CuS2O7 (space group P-1, no. 2); r2SCAN+U; energy above hull 0.0 meV/atom; density 2.92 g/cm³